DFT results

r²SCAN run on In3N (P3m1) finished: density = 7.05 g/cm³, cohesive energy = 3.03 eV/atom, states at Fermi level = 0.21 per eV per atom
r2SCAN+rVV10 run on Sn2VO4F (P2/m) finished: density = 5.82 g/cm³, energy above competing phases = 72 meV/atom, cohesive energy = 5.17 eV/atom
r²SCAN run on OsMo6Si (Pm-3) finished: density = 10.97 g/cm³, energy above competing phases = 43 meV/atom, cohesive energy = 5.95 eV/atom, states at Fermi level = 0.88 per eV per atom
r²SCAN run on GaHf2Sb3 (P-4m2) finished: density = 9.91 g/cm³, energy above competing phases = -18 meV/atom, cohesive energy = 4.38 eV/atom, states at Fermi level = 0.34 per eV per atom
r2SCAN+U run on MnInO5B (P21/c) finished: density = 5.42 g/cm³, energy above competing phases = 22 meV/atom
r2SCAN+rVV10 run on AuF3 (P6122), no spin finished: density = 7.11 g/cm³, cohesive energy = 2.77 eV/atom [experiment: AuF3 (P6122): density = 6.75 g/cm³ (293 K)]
r2SCAN+U+rVV10 run on Sn2Mn2O5 (P63/mmc) finished: density = 5.60 g/cm³, energy above competing phases = 296 meV/atom, states at Fermi level = 0.23 per eV per atom
r2SCAN+rVV10 run on Zr2N2Te (P63/mmc) finished: density = 6.76 g/cm³, cohesive energy = 6.52 eV/atom, states at Fermi level = 0.091 per eV per atom
r²SCAN run on AgNaXeO2 (P21/c) finished: density = 4.11 g/cm³, cohesive energy = 2.51 eV/atom
r²SCAN run on NbZrSi2 (P-6m2) finished: density = 5.52 g/cm³, energy above competing phases = 289 meV/atom, cohesive energy = 5.94 eV/atom, states at Fermi level = 0.48 per eV per atom
r²SCAN run on Hf3O5 (P21) finished: density = 10.43 g/cm³, energy above competing phases = 48 meV/atom, cohesive energy = 7.68 eV/atom, states at Fermi level = 0.06 per eV per atom
r²SCAN run on Sn6Zn4Ta5Ti4Ge2 (P4/mbm) finished: density = 9.57 g/cm³, cohesive energy = 4.50 eV/atom, states at Fermi level = 0.463 per eV per atom
r2SCAN+U run on ZrNiZnO4 (P4122) finished: density = 5.72 g/cm³
r²SCAN run on Bi2Ag3Cs3 (Cmcm) finished: density = 5.90 g/cm³, cohesive energy = 2.22 eV/atom
r²SCAN run on FeLaSiH (P4/mmm) finished: density = 5.61 g/cm³, energy above competing phases = 30 meV/atom, cohesive energy = 4.49 eV/atom, states at Fermi level = 0.34 per eV per atom
r2SCAN+rVV10 run on CrHfO5 (R-3m) finished: density = 5.01 g/cm³, energy above competing phases = 146 meV/atom, cohesive energy = 6.01 eV/atom
r²SCAN run on Mo2SrO5 (Pmmm) finished: density = 5.15 g/cm³, energy above competing phases = 305 meV/atom, cohesive energy = 5.61 eV/atom, states at Fermi level = 0.34 per eV per atom
r²SCAN run on TiN (titanium(III) nitride) finished: density = 5.42 g/cm³, cohesive energy = 6.67 eV/atom, states at Fermi level = 0.41 per eV per atom [experiment: density = 5.4 g/cm³ (cubic (fcc)), cohesive energy = 6.62 eV per atom (NaCl type)]
r²SCAN run on VWB2 (I41md) finished: density = 11.03 g/cm³, energy above competing phases = -14 meV/atom, cohesive energy = 6.95 eV/atom, states at Fermi level = 0.41 per eV per atom
r2SCAN+rVV10 run on ScBiSe3 (P21/m) finished: density = 5.78 g/cm³, energy above competing phases = 50 meV/atom, cohesive energy = 4.13 eV/atom
GGA-PBEsol run on FeCoNi2B2 (P-42m) finished: density = 8.26 g/cm³, energy above competing phases = 32 meV/atom, states at Fermi level = 0.73 per eV per atom
r2SCAN+rVV10 run on FeSnAs (P21/m) finished: density = 7.49 g/cm³, energy above competing phases = 56 meV/atom, cohesive energy = 3.85 eV/atom, states at Fermi level = 0.25 per eV per atom
r2SCAN+rVV10 run on SbAsSe4 (P21) finished: density = 5.29 g/cm³, energy above competing phases = 10 meV/atom, cohesive energy = 2.95 eV/atom
r²SCAN run on CaRuInGe2 (Pmmn) finished: density = 6.42 g/cm³, energy above competing phases = 70 meV/atom, cohesive energy = 4.13 eV/atom, states at Fermi level = 0.34 per eV per atom
r²SCAN run on Hf3B (Pnma) finished: density = 12.82 g/cm³, energy above competing phases = 12 meV/atom, cohesive energy = 6.71 eV/atom, states at Fermi level = 0.48 per eV per atom
r2SCAN+rVV10 run on Ag4ZrAs3 (P21/m) finished: density = 8.44 g/cm³, energy above competing phases = 61 meV/atom, cohesive energy = 3.79 eV/atom, states at Fermi level = 0.28 per eV per atom
r²SCAN run on GaW (C2/m) finished: density = 11.53 g/cm³, energy above competing phases = 86 meV/atom, cohesive energy = 5.37 eV/atom, states at Fermi level = 0.19 per eV per atom
r²SCAN run on ZrAgO3 (Pc) finished: density = 6.42 g/cm³, energy above competing phases = 47 meV/atom, cohesive energy = 5.68 eV/atom, states at Fermi level = 0.14 per eV per atom
r²SCAN run on Sr10Ni5O19 (C2/m) finished: density = 5.52 g/cm³, energy above competing phases = 30 meV/atom, cohesive energy = 5.05 eV/atom, states at Fermi level = 0.16 per eV per atom
r2SCAN+U+rVV10 run on CrSb2O7 (C2/c) finished: density = 6.26 g/cm³, states at Fermi level = 0.112 per eV per atom
r2SCAN+rVV10 run on Sn2BiNa7O10 (C2) finished: density = 5.21 g/cm³, energy above competing phases = 43 meV/atom, cohesive energy = 4.07 eV/atom
r2SCAN+U+rVV10 run on YBiO4 (P2/c), no spin finished: density = 7.71 g/cm³